{"compound": "In6SbAs4P", "space_group": "Cm, #8", "method": "GGA-PBE", "remark": "doubtful: it includes the strain energy of another functional's geometry", "excess enthalpy over a mechanical mixture of Cmc21 In3As2P and Cmc21 In3SbAs2 [meV per atom]": 6.797}